DFT results

Formula, Case, Method, Remark, Result
a 3-atom Sn cluster on Mo(110), "lowest form found, unreacted with the surface", RPBE, the same calculation in r2SCAN+rVV10 missed its lab check, "E_b = [n E_adatom/slab − E_cluster/slab − (n − 1) E_slab]/n 0.09 eV; reaction energy for cluster(N) → cluster(N−1) + isolated adatom, all adsorbed 0.11 eV; average energy per atom needed to remove all atoms of the cluster from the surface to vacuum as free atoms 3.95 eV"
N occupying the oxygen site in underdense a-InGaZnO4 (ρ = 5.53 g cm⁻³), -, r²SCAN, "a learned potential made the glass; not checked against measurements, and a related check on crystals missed; a single hole may be bound too weakly", standard deviation over sites of the effective correlation energy U 0.61 eV